At the SevenNet-l3i5+D3(BJ) (machine-learned potential) level, trigonal calcium zirconium trioxide in P3m1, No. 156 (+2% (0001) biaxial strain, out-of-plane dimension fixed) (remark: without LO-TO splitting) shows an ω_max(Γ) of 619 1/cm.

At the DFT-LDA level, orthorhombic WIrO4 in Cmmm, No. 65 shows an electronic DOS in a window of about ±0.2 eV centered on the Fermi energy of 0.269 states/eV per atom.